Q: What does CAM-B3LYP give for a neutral In vacancy (site 6 of 7) in In7As3Sb4 in Cm (42-atom cell) (remark: doubtful)?
A: The net spin moment of the cell is 1 μB.

Task: estimate the HSE result for an indium-for-cobalt substitution (site 2 of 2) in kotoite-type Co3B2O6 (sublattice concentration 1/12) (remark: not the ground state; doubtful: the cell isn't fully relaxed).
Answer: computed widest gap near the Fermi level 2.906 eV, computed gap between filled and empty levels 0.097 eV, net spin moment of the cell 32 μB and largest spin moment on one atom 2.710 μB

Q: What does r2SCAN+D3(BJ) give for HfTaTeSSe2 in C2/m?
A: The volume is 24.5 Å³/atom.

Q: What does rVV10 give for the (001) surface of LiCdBO3 in P-1 (11.0 Å film) (remark: doubtful: it includes the strain energy of another functional's geometry)?
A: The surface energy is 0.50 J/m2.

Task: estimate the HSE result for an indium-for-gold substitution in hexagonal Hf2AuN in P6_3/mmc (sublattice concentration 1/8).
Answer: density of states within about 0.4 eV of the Fermi level 0.288 states/eV per atom

Task: estimate the OFR2 result for monoclinic Au4Sn2Sb in P2_1/m.
Answer: density of states within about 0.4 eV of the Fermi level 0.421 states/eV per atom

Task: estimate the r²SCAN result for a neutral copper vacancy (8-fold site) in tetragonal AgCu2Al in P4mm (32 atoms per supercell).
Answer: mean outward shift of the defect site's first shell of neighbours -0.090 Å and largest shift of a host atom 0.117 Å

Q: What does r²SCAN give for In5Te2SeS2 in C2/m?
A: The lattice constant a is 7.213 Å, the lattice constant b is 4.164 Å and the lattice constant c is 17.71 Å.

Task: estimate the GW (G0W0 from PBEsol) result for monoclinic CsKNa2TeSe in Pm.
Answer: computed band gap 3.16 eV

Q: What does r²SCAN give for a neutral Ta vacancy in TaNi6Ga in P4/mmm (32-atom cell)?
A: The mean outward shift of the defect site's first shell of neighbours is -0.042 Å and the largest shift of a host atom is 0.068 Å.

Task: estimate the BEEF-vdW result for a neutral selenium vacancy (site 1 of 5) in monoclinic TaPt2SSe5 in Cm (36 atoms per supercell) (remark: doubtful: the average over energy may be far from the value at the Fermi level itself, and can even change the other way).
Answer: density of states within about 0.4 eV of the Fermi level 0.294 states/eV per atom

Q: What does r²SCAN give for rhombohedral SrZrPI (11-20) in R3m (t_film = 8.1 Å)?
A: The ionization energy is 2.27 eV.

Q: What does HSE give for rhombohedral CdZnSe2 (11-20) in R3m (t_film = 10.3 Å)?
A: The electron affinity is 3.91 eV.

Task: estimate the r²SCAN result for a tellurium-for-antimony substitution (site 5 of 5) in rhombohedral In2Al6As3Sb5 in R3m (sublattice concentration 1/15) (remark: doubtful).
Answer: substitution energy 0.51 eV

Q: What does r²SCAN give for the (11-20) surface of PbSnSSe in R3m (6.3 Å film) (remark: doubtful: the cells may differ in a second way, such as a distortion that only some of them made, so their differences needn't come from the stated change)?
A: The electron affinity is 3.85 eV.

Task: estimate the DFT-LDA result for Sn substituting for Ru in BiRuF6 in R-3 (1 in 4).
Answer: net spin moment of the cell 2 μB and largest spin moment on one atom 0.554 μB